Compound & Symmetry & Case & Method & Result \\
\hline
Cu$_2$HgSiSTe$_2$Se & #8 & applied [001]–[010] shear of +2.4% & r²SCAN & lowest optical-branch frequency at the BZ center (negative for an imaginary mode) 22.35 cm^-1 \\
Sc2ZrSe4 & Cmmm & - & GGA-PBEsol & lowest optical-branch frequency at the BZ center (negative for an imaginary mode) 82.32 cm^-1; λ$_e$-ph 0.542; 300 K electron mean free path 3.561 nm \\
RbBa$_2$TlI$_6$ (rubidium barium thallium iodide) & #146 & - & r²SCAN & lowest optical-branch frequency at the BZ center (negative for an imaginary mode) 22.99 cm^-1; ε$_∞$ (isotropic average) 3.157; mean long-wavelength refractive index 1.777; linear birefringence (e-ray index minus o-ray index) -0.019 \\
ZrMoSe$_4$ (zirconium molybdenum selenide) & #187 & with the lattice vectors of TiMoSe$_4$ & rVV10 & lowest optical-branch frequency at the BZ center (negative for an imaginary mode) 21.94 cm^-1 \\
Al$_3$P$_2$As & #119 & - & MACE-MPA-0 (machine-learned potential) & lowest optical-branch frequency at the BZ center (negative for an imaginary mode) 116.1 cm^-1 \\
Sc$_3$MgGa$_2$ intermetallic & #123 & with the lattice vectors of Sc$_3$ZnGa$_2$ & r²SCAN & lowest optical-branch frequency at the BZ center (negative for an imaginary mode) 116.2 cm^-1 \\
Y6NbO12 & R-3 & - & r²SCAN & lowest optical-branch frequency at the BZ center (negative for an imaginary mode) 121.6 cm^-1 \\
RbCaSbI$_6$ & #149 & (0001) plane strained biaxially by +0.75% & HSE & lowest optical-branch frequency at the BZ center (negative for an imaginary mode) 17.67 cm^-1 \\